Simulation summary

- EuCo2Ge2 (I4/mmm): GGA-PBEsol net moment 1.38 μB per atom
- K2CoF2Br2 (C2/m), +2% biaxial strain in the (001) plane, other dimensions held: r2SCAN+rVV10 (remark: doubtful: the cell isn't fully relaxed) net moment 0.43 μB per atom
- MnIrO3 (R-3): vdW-DF2 (remark: not the ground state) net moment 0.00 μB per atom
- NiCo3 (Pm-3m), on the lattice of MoCo3: LAK (remark: doubtful: a control may not isolate what it is meant to, or may not be quite as described) net moment 1.64 μB per atom